DFT results

## TaNb2CN2 in Imm2, (010) surface, 8.8 Å film
GGA-PBE results
work function: 3.07 eV

## PtMn<sub>3</sub>(0001) slab in No. 194, 5.9 Å film
r²SCAN results
remark: doubtful
work function: 5.29 eV

## Sn<sub>2</sub>AuPd, (10-10) surface slab, about 15 Å thick, with Sb for the outermost Sn
GGA-PBEsol results
work function: 4.71 eV

## Ti<sub>2</sub>ZrN<sub>3</sub>(110) slab in No. 139, 8.8 Å film
RPBE results
work function: 2.29 eV

## marcasite-type FeSe<sub>2</sub>(100) slab in No. 58, 11.8 Å film
LDA results
remark: doubtful
work function: 4.94 eV

## CrSi2 in I4/mmm, (110) surface, 6.5 Å film
GGA-PBE results
remark: doubtful
work function: 4.25 eV
observed: CrSi2 (P6222): work function = 3.9 eV (approximate mid-value of reported values)

## ordered NiGe<sub>0.5</sub>Si<sub>0.5</sub>(010) slab in No. 31, 16.2 Å film
GGA-PBE results
work function: 4.68 eV

## MnP-type PtGe in Pnma, (001) surface, 6.1 Å film
r²SCAN results
work function: 4.76 eV

## NiRu<sub>2</sub>IrGe<sub>2</sub>(001) slab in No. 115, 12.5 Å film
GGA-PBE results
work function: 4.55 eV

## NiCoB<sub>2</sub>(100) slab in No. 31, 7.4 Å film
GGA-PBEsol results
work function: 5.34 eV

## CoB(100) slab in No. 62, 12.7 Å film
GGA-PBEsol results
work function: 4.42 eV

## hexagonal Ag2O in P-3m1, (11-20) surface, 6.2 Å film
GGA-PBEsol results
work function: 4.99 eV

## BiMn(10-10) slab in No. 194, 7.5 Å film
GGA-PBE results
work function: 4.36 eV

## AgCa<sub>2</sub>Si(010) slab in No. 38, 7.8 Å film
GGA-PBE results
work function: 2.96 eV

## body-centered cubic Ta(001) slab, 6.6 Å film
GGA-PBEsol results
work function: 3.95 eV
observed: work function = 4.15 eV (single crystal, (001) face)

## Ti<sub>3</sub>CN<sub>2</sub>(001) slab in No. 139, 12.7 Å film
GGA-PBE results
work function: 2.95 eV

## SnSi3CGe3 in Cm, (010) surface, 5.8 Å film
GGA-PBEsol results
work function: 4.82 eV

## CoIr2 in C2/c, (001) surface, 8.6 Å film
GGA-PBEsol results
work function: 5.51 eV

## Ni<sub>2</sub>B(100) slab in No. 140, 7.4 Å film
r²SCAN results
work function: 4.38 eV

## L12 Fe3Ni in Pm-3m, (111) surface, 8.1 Å film
GGA-PBE results
work function: 4.99 eV

## full-Heusler Co2ZrGa in Fm-3m, (110) surface, 4.2 Å film
r²SCAN results
remark: doubtful
work function: 3.86 eV

## GaPtLi<sub>2</sub>(110) slab in No. 216, 8.5 Å film
GGA-PBE results
work function: 3.84 eV

## fcc Co(001) slab, 7.0 Å film
PW91 results
work function: 4.64 eV
observed: Co (fcc, Fm-3m): work function = 5 eV

## PtRu(11-20) slab in No. 187, 9.6 Å film
GGA-PBEsol results
work function: 5.01 eV

## B20 NiSi(001) slab, 4.5 Å film
LDA results
work function: 4.85 eV
observed: NiSi (Pnma): work function = 4.82 eV

## L12 Al<sub>3</sub>Sc(111) slab, 9.4 Å film
LDA results
work function: 4.46 eV

## ScB<sub>2</sub>, (11-20) surface slab, about 8 Å thick
GGA-PBE results
work function: 3.71 eV

## B1 LaAs(110) slab, 19.7 Å film
r²SCAN results
work function: 3.39 eV

## WHf(110) slab in No. 221, 14.0 Å film
GGA-PBEsol results
work function: 4.44 eV

## NbTaAsP(100) slab in No. 44, 8.4 Å film
GGA-PBEsol results
work function: 4.79 eV

## PdGe, (001) surface slab, about 10 Å thick
rVV10 results
work function: 4.70 eV

## Pb, (0001) film, about 15 Å thick
GGA-PBE results
work function: 3.78 eV